Computed values

## hydroxylated monoclinic HfO2(-111), with 2.3 terminal OH and 2.3 bridging OH per nm², O atom (in C8H19HfO3; bonded to C and Hf) of the adsorbed product of the step O-Hf(OtBu)3* + H2O → O-Hf(OH)(OtBu)2* + tBuOH (earlier: Hf(OtBu)4 binds at O-H and loses OtBu as tBuOH), coverage 0.76 per nm²
r²SCAN+rVV10 results
remark: the product may have lower forms
oxygen–carbon bond length: 1.42 Å
oxygen–hafnium bond length: 1.94 Å
height along the surface normal, measured from the adsorbate-free slab's topmost heavy atom: 2.6 Å